transition-state theory on r2SCAN+rVV10 run on clean TiN(100), Mo(CO)6 adsorbed on a full inhibitor layer of aniline (bound by aniline → C6H6N* + ½ H2; 4.5 per nm²), less one molecule per cell,, 1.78 nm² cell, gas at 10 Pa (remark: not checked against measurements; its electronic state is in doubt; with estimated vibrations) finished: log10(equilibrium coverage) of the molecularly adsorbed species at 250 °C, as a fraction of sites and with reactions neglected = -7.2
transition-state theory on rev-vdW-DF2//r2SCAN+rVV10 run on bare Ru(0001) surface, reaction C8H18O3P* + H2O → OctPO3H2 + OH* at a full inhibitor layer of octylphosphonic acid (bound by OctPO3H2 → PC8H18O3* + ½ H2; 5.7 per nm²), 1.57 nm² cell, gas at 10 Pa (remark: r2SCAN+rVV10 missed its lab check on layers' densities and losses; a higher saddle may lie on the way; includes a rearrangement of the surface; other bonds change too) finished: base-10 logarithm of the per-site net rate in s⁻¹ at 150 °C, assuming no competing reactions = -27.3, base-10 logarithm of the per-site net rate in s⁻¹ at 250 °C, assuming no competing reactions = -22.0, base-10 logarithm of the per-site net rate in s⁻¹ at 350 °C, assuming no competing reactions = -18.5, base-10 logarithm of the per-site net rate in s⁻¹ at 450 °C, assuming no competing reactions = -15.9
transition-state theory on r2SCAN+rVV10 run on bare W(110) surface, reaction MoCp2H2 → MoH(C5H5)2* + H* (MoCp2H2 = bis(cyclopentadienyl)dihydridomolybdenum) at a full inhibitor layer of aniline (bound by aniline → C6H6N* + ½ H2; 2.7 per nm²), 1.48 nm² cell, gas at 10 Pa (remark: not checked against measurements; a higher saddle may lie on the way; from a constrained structure, not a true saddle; other bonds change too; the inhibitors move aside, over an unknown barrier; the top may be a constrained point on the way into the layer; with estimated vibrations) finished: Arrhenius Ea of the reaction from the adsorbed state at 250 °C = 0.94 eV, log10 of the frequency factor for reaction of the adsorbed molecule in s⁻¹ at 250 °C = 12.1, log10(k/s⁻¹) from the adsorbed state at 250 °C = 3.0, base-10 logarithm of the reactive sticking coefficient, 250 °C = -6.4
transition-state theory on rev-vdW-DF2//r2SCAN+rVV10 run on monoclinic HfO2(-111) hydroxylated to 2.3 OH/nm² at terminal sites and 2.3 OH/nm² at bridging sites, reaction O-H* + HfCl4 → O-HfCl3* + HCl at a full inhibitor layer of butanethiol (bound by BuSH + OH* → C4H9S* + H2O; 3.8 per nm²), less one molecule per cell,, 1.31 nm² cell, gas at 10 Pa (remark: not checked against measurements; from a constrained structure, not a true saddle; with estimated vibrations) finished: Arrhenius Ea of the reaction from the adsorbed state at 250 °C = 0.61 eV, log10(k/s⁻¹) from the adsorbed state at 250 °C = 7.2, log kb (base 10, backward reaction, s⁻¹) at 250 °C = 12.6, base-10 logarithm of the reactive sticking coefficient, 250 °C = 0.0